Computed values

At the DFT (r2SCAN) level, orthorhombic Ca6NbO8 (Cmmm) shows a shear modulus μ of 73 GPa and a tensile modulus of 179 GPa.
According to an independent-particle absorption spectrum (r²SCAN, shifted to HSE06's gap), monoclinic CuSbTeSe (P21/m) has a computed energy of the absorption threshold above the fundamental gap of 0.23 eV, a refractive-index anisotropy at 589 nm of 0.548 and a RI at 589 nm of 4.90.
At the r²SCAN+U level, hexagonal CaTiO2 (P-6m2) shows a mean atomic volume of 11.6 Å3/atom.
According to hybrid DFT (HSE06), cubic RaPo (Fm-3m) has a computed E_g^dir of 2.14 eV.